## Bi2S3 in R-3m, (0001) surface
r²SCAN results
specific surface energy: 0.03 J/m²

## (210)-oriented AgHgVO₄ surface in Pnma
r²SCAN results
specific surface energy: 0.42 J/m²

## (100)-oriented Sc₂MgHfAs₄ surface in I4/mmm
r²SCAN results
specific surface energy: 0.65 J/m²

## Ca23HgSb8(BO3)8 in P3m1, (10-13) surface
r²SCAN results
remark: may be polar
specific surface energy: 0.89 J/m²

## (331)-oriented Tl₂Nb₂O₇ surface in Fd3̄m
r²SCAN+rVV10 results
remark: perhaps lowered by a distortion
specific surface energy: 1.02 J/m²

## Ca3Pt2 in P4/mbm, (310) surface
r²SCAN results
specific surface energy: 0.87 J/m²

## Li₁₂Nb₄O₁₅(O₂) in Cm, (201̄) facet
r²SCAN results
specific surface energy: 0.69 J/m²

## La3GaC in Pnma, (001) surface
r²SCAN results
specific surface energy: 0.82 J/m²

## LaNbO4 in P21/c, (100) surface
r²SCAN+rVV10 results
specific surface energy: 1.05 J/m²

## (202̄3)-oriented Ti₃MoC₄ surface in P6₃/mmc
r²SCAN results
remark: perhaps lowered by a distortion
specific surface energy: 2.98 J/m²

## (101)-oriented InGa₃Ge₂S₂ surface in C2
r²SCAN results
specific surface energy: 0.66 J/m²

## aluminium arsenide (AlAs) in P4₂/mnm, (301) facet
r²SCAN results
specific surface energy: 0.69 J/m²